formula	case	functional	remark	result
vacant O site near the boundary between non-crystalline HfO₂ and non-crystalline InGaZnO₄	z = 4.1 Å into a-InGaZnO₄ (z = 0 at interface 2), bonding neighbors: 1 Ga, 3 In	HSE	one site in one model; one charge is only metastable; the glass itself may hold the carrier; the defect moves or rebonds away from this site; a nearby site is lower; a lower state of another sort isn't counted; a lower structure may be missing; this method missed its lab check; includes rebonding	vertical transition level relative to the a-InGaZnO₄ valence band maximum, q = +1 → +2 1.68 eV; ΔQ (+2/+1) 14.2 amu^½ Å
vacant O site near the boundary between non-crystalline SiO₂ and non-crystalline InGaZnO₄	1.5 Å from interface 2 in a-SiO₂, coordinated by 2 Si	HSE	one site in one model; one charge is only metastable; includes a wider rearrangement of the stack; the carrier is trapped on other atoms nearby; a lower state of another sort isn't counted; not converged with the cell's size; this method missed its lab check; includes rebonding	vertical transition level relative to the a-InGaZnO₄ valence band maximum, q = 0 → +1 0.78 eV; Franck-Condon relaxation energy in charge state +1 after the vertical transition from 0 2.12 eV; ΔQ (+1/0) 22.2 amu^½ Å
vacant O site near the boundary between non-crystalline Al₂O₃ and non-crystalline InGaZnO₄	5.1 Å from interface 1 in a-Al₂O₃, coordinated by 4 Al	HSE	one site in one model; one charge is only metastable; a nearby site is lower; a lower state of another sort isn't counted; a lower structure may be missing; this method missed its lab check; includes rebonding	vertical transition level relative to the a-InGaZnO₄ valence band maximum, q = +1 → +2 1.21 eV; Franck-Condon relaxation energy in charge state +2 after the vertical transition from +1 2.39 eV; ΔQ (+2/+1) 7.1 amu^½ Å